Q: What does rev-vdW-DF2 give for a 2D sheet of WTe2 (2L, parallel orientation, Te eclipsing Te)?
A: The interlayer binding energy of the bilayer is 0.203 J/m².

Q: What does HSE06@PBE give for a 2D sheet of GeBi2Te4 (two monolayers in the same orientation, tellurium above bismuth)?
A: The computed bandgap energy is 1.08 eV.

Task: estimate the GFN1-xTB (tight binding) result for hexagonal WMoSe2S2 (P-6m2) (superlattice with a 2 + 2 repeat) (remark: doubtful: it relaxed to a cell whose proportions differ from the given one's by over 8%).
Answer: average volume per atom 18.2 Å3/atom

Task: estimate the rev-vdW-DF2 result for a sheet of NbS2.
Answer: density of states within about 0.2 eV of the Fermi energy 0.923 states/eV per atom

Task: estimate the DFT (PBE) result for tetragonal TcNi (P4/mmm) (superlattice with a 1 + 1 repeat).
Answer: average volume per atom 12.6 Å3/atom

Q: What does SCAN give for a 2D sheet of CdCl2 (untwisted bilayer, Cl over a subsurface Cl site of the other layer)?
A: The ionization potential (IP) is 8.39 eV.

Task: estimate the GFN1-xTB (tight binding) result for CuAu-ordered Ga2PAs (P-4m2).
Answer: bulk modulus B 63 GPa

Task: estimate the revPBE+D3(BJ) result for a 2D sheet of Al2SeS (double layer, interlayer rotation 180°, Se at the S top site) (remark: doubtful).
Answer: ionization potential (IP) 5.89 eV

Q: What does DFT (PBEsol) give for LiScS2 (P-6m2)?
A: The unit-cell edge length a is 4.348 Å, the lattice parameter c is 4.997 Å, the D_calc is 2.355 g/cm³, the mean nearest-neighbor separation is 2.498 Å and the mean S–neighbor distance (5 nearest neighbors) is 2.506 Å.

Task: estimate the DFT-LDA result for a 2D sheet of WSSe (two monolayers in the same orientation, selenium above sulfur).
Answer: computed bandgap energy 1.07 eV

Task: estimate the r2SCAN meta-GGA result for trigonal Cs2PtC2 (P-3m1).
Answer: average electron effective mass 0.33 mₑ

Q: What does PET-OMAD-S (machine-learned potential) give for trigonal Pb2CSn (P3m1)?
A: The bulk modulus B is 46 GPa.

Task: estimate the PBE+D3(BJ) result for a 2D sheet of TaS2 (180°-twisted bilayer, S-on-S stacking).
Answer: unit-cell edge length a 3.307 Å, mean nearest-neighbor separation 2.469 Å, vertical distance between the top and bottom atoms 9.627 Å and distance between the centres of the two layers 6.489 Å

Q: What does r2SCAN meta-GGA give for monoclinic AlGaB4N6 (Pm) (superlattice with a 1 + 1 repeat)?
A: The hole effective mass (harmonic mean over directions) is 0.782 mₑ.

Q: What does PET-OMat-S (machine-learned potential) give for tetragonal Ru4Zn2SnGe (P4/mmm) (superlattice with a 2 + 2 repeat)?
A: The E_f is -0.01 eV atom⁻¹.

Task: estimate the r2SCAN meta-GGA result for a 2D sheet of SnSb2Te4 (untwisted bilayer, Te over a subsurface Te site of the other layer).
Answer: ionization potential (IP) 4.69 eV

Q: What does PBE+D3(BJ) give for a sheet of Sb2SSeTe?
A: The unit-cell edge length a is 4.039 Å, the mean nearest-neighbor separation is 2.854 Å and the vertical distance between the top and bottom atoms is 6.876 Å.

Q: What does DFT (PBEsol) give for orthorhombic MgZnSe2 (Pca21) (superlattice with a 2 + 2 repeat)?
A: The average volume per atom is 24.2 Å3/atom.

Task: estimate the PBE+D3(BJ) result for a 2D sheet of PtS2 (180°-twisted bilayer, S-on-S stacking).
Answer: ionization potential (IP) 6.03 eV

Q: What does PBE0@PBE give for a 2D sheet of Ge2Sb2S5 (untwisted bilayer, S over a subsurface S site of the other layer)?
A: The computed bandgap energy is 1.35 eV.

Q: What does r2SCAN meta-GGA give for tetragonal Zr2GeSiO8 (I-4) (remark: doubtful)?
A: The average electron effective mass is 2.08 mₑ.

Q: What does PET-OMat-S (machine-learned potential) give for monoclinic Cu2TlInSe2S2 (C2) (superlattice with a 1 + 1 repeat)?
A: The Debye temperature from elastic wave velocities is 218.2 K.

Task: estimate the TPSS result for ZrC (P63/mmc).
Answer: density of states within about 0.4 eV of the Fermi energy 0.172 states/eV per atom

Q: What does PET-OMat-S (machine-learned potential) give for GdC (Fm-3m)?
A: The average volume per atom is 16.9 Å3/atom.